{"formula": "BNH2", "sg": "R3m, #160", "xc": "r2SCAN+rVV10", "barrier height for layer gliding [meV Å⁻²]": 1.78, "interlayer slip barrier (harder-to-shear interface if there are two) [meV Å⁻²]": 1.78}
{"formula": "NbS2Cl2", "sg": "C2/c", "xc": "r2SCAN+rVV10", "barrier height for layer gliding [meV Å⁻²]": 2.76, "interlayer slip barrier (harder-to-shear interface if there are two) [meV Å⁻²]": 2.76}